| compound | space group | system | theory | result |
|---|---|---|---|---|
| cubic AlF3 | - | +1% (001) biaxial strain | LDA | electron effective mass m* 0.55 mₑ |
| YSc4N5 | R-3m | +0.5% axial strain in the [0001] direction | MACE-MPA-0+D3(BJ) (machine-learned potential) | V/N 11.9 A^3/atom |
| WNbO4 | Cmmm | - | r2SCAN | density of electronic states g(E) within roughly 0.2 eV on either side of the Fermi level 0.467 states/eV per atom |
| MgHg3Ge2Se8 | C2 | +1.6% equibiaxial strain in (001), other strain components zero | r2SCAN | electron effective mass m* 0.11 mₑ |